When the reaction Ru(tmm)(CO)3 → C7H5O3Ru* + H* (by C-H scission; Ru(tmm)(CO)3 = tricarbonyl(trimethylenemethane)ruthenium) on Pt(111) (clean surface) (1.07 nm² cell) is calculated with r2SCAN+rVV10 (remark: its electronic state is in doubt), the Bader charge of the reacting Pt atom at the transition state is 0.05 e, the Bader charge of the reacting C atom at the transition state is -0.18 e and the Bader charge of the reacting H atom at the transition state is 0.07 e.